HSE06 run on monoclinic HfO2, Pb substitutional on Hf (Pb(Hf)), charge +1, spin 1/2, about C1 symmetry, nucleus: O with 2 Hf at 2.05 to 2.16 Å and 1 Pb at 2.10 Å, 2.85 Å from the atom with the most spin finished: Np↑ − Np↓ in the atom's PAW sphere = 0.020 electrons
HSE06 run on wurtzite GaN (space group P63mc), As on N's site next to interstitial H, charge 0, spin 1/2, about Cs symmetry, nucleus: N with 4 Ga at 1.94 to 1.95 Å, 4.82 Å from the atom with the most spin, mean of 2 alike (remark: this charge is never the stable one) finished: Np↑ − Np↓ in the atom's PAW sphere = 0.003 electrons